Simulation summary

trigonal Cd5MgS6 (space group P3m1), Se at the S position (site 2 of 6), substitution level 1/18
functional: DFT (LDA)
remark: doubtful: it includes the strain energy of another functional's geometry
substitution energy: 0.32 eV

Zn2SnSe4 (space group I-4), In substituting for Sn, 1 in 5
functional: DFT-HSE06
remark: doubtful: it includes the strain energy of another functional's geometry
substitution energy: 0.73 eV

elpasolite YbNaCs2Cl6, Ca at the Na position, substitution level 1/4
functional: DFT-PBEsol
remark: doubtful
substitution energy: -4.00 eV

rhombohedral LaFAt2 (space group R3m), Cl at the At position (site 1 of 2), substitution level 1/14
functional: SOGGA
remark: doubtful: it includes the strain energy of another functional's geometry
substitution energy: -1.25 eV

triclinic Mo3NbSe7Te (space group P1), W at the Mo position (next to 5 Se and 1 Te), substitution level 1/6
functional: PET-OMAD-S (machine-learned potential)
remark: doubtful: it includes the strain energy of another functional's geometry
substitution energy: 0.41 eV

Bi2Te3-type In2Te3, Cd at the In position, substitution level 1/14
functional: r2SCAN+D3(BJ)
substitution energy: 0.44 eV

WAl12 (space group Im-3), Ir substituting for W, 1 in 4
functional: MACE-MPA-0 (machine-learned potential)
substitution energy: -1.53 eV

Ga3As2Sb (space group P31m), Te substituting for As (site 2 of 2), 1 in 12
functional: PET-MAD-S 1.6 (machine-learned potential)
substitution energy: 0.22 eV

tetragonal SnZnCuAgTe4 (space group I-4), Au at the Zn position, substitution level 1/5
functional: MS1
remark: doubtful: it includes the strain energy of another functional's geometry
substitution energy: 0.63 eV

tetragonal Sr8Sb5Te (space group I-4), Ca at the Sr position (site 1 of 2), substitution level 1/16
functional: PET-OMat-S (machine-learned potential)
substitution energy: 0.14 eV

palmierite-type Ba3Nb2O8 (space group R-3m), Hf substituting for Ba (4-fold site), 1 in 6
functional: r2SCAN+D3(BJ)
substitution energy: 4.78 eV

C15 Co2Ti (space group Fd-3m), Zn at the Ti position, substitution level 1/8
functional: DFT-PBEsol
substitution energy: 1.00 eV

trigonal ordered Hf0.5Ti1.5CAs (space group P3m1), W at the Ti position (site 1 of 3), substitution level 1/12
functional: r2SCAN+SOC
remark: doubtful: it includes the strain energy of another functional's geometry
substitution energy: 1.40 eV

Ga6Te5Se, Sn at the Ga position (site 2 of 6) in a sheet, substitution level 1/18
functional: r2SCAN+D3(BJ)-ATM
remark: doubtful
substitution energy: 1.23 eV

monoclinic B6P5Sb (space group Cm), S at the P position (site 4 of 5), substitution level 1/10
functional: DFT-HSE06
remark: doubtful: it includes the strain energy of another functional's geometry
substitution energy: 2.04 eV

tetragonal FeSi2 (space group P4/mmm), Ag at the Si position, substitution level 1/16
functional: DFT-PBEsol
substitution energy: 1.70 eV